Simulation summary

With DFT (r2SCAN), we obtain for Al2Ir3Zr2 (space group R-3m, rhombohedral) (on the lattice of Zr2Ir3In2) an average nearest-neighbor distance ⟨dNN⟩ of 2.686 Å and a mean Al-site bond distance (CN = 11) of 2.985 Å. Calculations on InZn3Ca (space group I4mm, tetragonal) (on the lattice of BaZn3In) with DFT-PBEsol yield an average nearest-neighbor distance ⟨dNN⟩ of 2.763 Å and a mean Ca-site bond distance (CN = 18) of 3.595 Å. Calculations on Zn3CuIr2 (space group Cmmm, orthorhombic) (on the lattice of Ir2AuZn3) with DFT (r2SCAN) yield an average nearest-neighbor distance ⟨dNN⟩ of 2.598 Å and a mean Cu-site bond distance (CN = 14) of 2.803 Å. With r2SCAN+D3(BJ), we obtain for trigonal Se (space group P3121) (+2.25% shear strain between [0001] and [1-100]) (remark: doubtful: two programs disagree under rev-vdW-DF2) an average nearest-neighbor distance ⟨dNN⟩ of 2.383 Å, a minimum first-shell distance around Se of 2.383 Å and a maximum first-shell bond length around selenium of 2.385 Å.